First-principles data

C₁₀H₆As₄O₄ (Fmmm) by r²SCAN+D3(BJ)-ATM => electronic density of states near the Fermi level (within about 0.4 eV) 0.050 states/eV per atom